{"formula": "Pd5Au2O8", "sg": "P21/c", "xc": "r2SCAN with the gap of HSE06, with independent particles", "k_film(193 nm)": 1.34, "film refractive index at 193 nm": 2.28}
{"formula": "SrCa₂Zn₄ON₄", "sg": "R3m", "xc": "r2SCAN with the gap of HSE06, with independent particles", "k_film(193 nm)": 1.26, "film refractive index at 193 nm": 2.30}
{"formula": "Al₂WO₆", "sg": "P4₂/mnm", "xc": "r2SCAN+U with the gap of HSE06, with independent particles", "k_film(193 nm)": 1.03, "film refractive index at 193 nm": 1.42}
{"formula": "La4IrO7", "sg": "C2/m", "xc": "r2SCAN, with independent particles", "k_film(193 nm)": 1.05, "film refractive index at 193 nm": 2.59, "thickness for OD 3 at 193 nm [nm]": 97}
{"formula": "RuAl₃", "sg": "I4/mmm", "xc": "r2SCAN, with independent particles", "k_film(193 nm)": 3.00, "film refractive index at 193 nm": 1.91, "thickness for OD 3 at 193 nm [nm]": 35}
{"formula": "KBa₅Ru₂H₁₂OF", "sg": "P4/m", "xc": "r2SCAN with the gap of HSE06, with independent particles", "k_film(193 nm)": 1.19, "film refractive index at 193 nm": 2.11}
{"formula": "AcN", "sg": "R3m", "xc": "r2SCAN with the gap of HSE06, with independent particles", "k_film(193 nm)": 1.30, "film refractive index at 193 nm": 2.56}
{"formula": "AcRhO₃", "sg": "Pnma", "xc": "r2SCAN with the gap of HSE06, with independent particles", "k_film(193 nm)": 1.02, "film refractive index at 193 nm": 2.28}
{"formula": "AlB₂", "sg": "R-3m", "xc": "r2SCAN, with independent particles", "k_film(193 nm)": 1.86, "film refractive index at 193 nm": 2.47, "thickness for OD 3 at 193 nm [nm]": 55}
{"formula": "DyNi₂B₂C", "sg": "I4/mmm", "xc": "r2SCAN, with independent particles", "k_film(193 nm)": 1.45, "film refractive index at 193 nm": 1.78}
{"formula": "Nb₅SiSb₂", "sg": "I4/mcm", "xc": "r2SCAN+rVV10, with independent particles", "k_film(193 nm)": 2.14, "film refractive index at 193 nm": 2.38, "thickness for OD 3 at 193 nm [nm]": 48}
{"formula": "Gd₂Y₂O₄TeF₂", "sg": "R-3m", "xc": "r2SCAN with the gap of HSE06, with independent particles", "k_film(193 nm)": 1.00, "film refractive index at 193 nm": 2.61}
{"formula": "TiWIr2Pt2Zn2", "sg": "P-4m2", "xc": "r2SCAN, with independent particles", "k_film(193 nm)": 2.13, "film refractive index at 193 nm": 1.47, "thickness for OD 3 at 193 nm [nm]": 51}
{"formula": "Fe₂CrTi₂O₈", "sg": "Pc", "xc": "r2SCAN+U with the gap of HSE06, with independent particles", "k_film(193 nm)": 1.25, "film refractive index at 193 nm": 2.14}
{"formula": "Y₂SnO₂S₂", "sg": "R-3m", "xc": "r2SCAN with the gap of HSE06, with independent particles", "k_film(193 nm)": 2.36, "film refractive index at 193 nm": 1.54}
{"formula": "Ba₂GaNbO₆", "sg": "Fm-3m", "xc": "r2SCAN with the gap of HSE06, with independent particles", "k_film(193 nm)": 1.20, "film refractive index at 193 nm": 2.13}